DFT results

Crystal  Symmetry  System  Method  Result
ScPbPBr2  #187  at 4.5 GPa  r²SCAN+rVV10  volume strain εV -15.72 %
ordered Zr0.5Ti0.5O2  #11  biaxial ε∥ = +0.75%, (100) plane  GGA-PBE  largest O–ligand distance in the first coordination shell 2.148 Å; lattice strain perpendicular to the (100) planes -0.376 %
CrMoN2  P-3m1  -  GGA-PBE  volumetric mass density 7.959 g/cc; mean NN distance 2.084 Å; cell length a 5.590 Å; unit cell dimension c 5.427 Å; mean distance between the chromium site and the 6 closest atoms 2.088 Å
ordered Cd0.5Zn0.5Te  #156  -  GGA-PBE  volume per atom 32.8 Å³/atom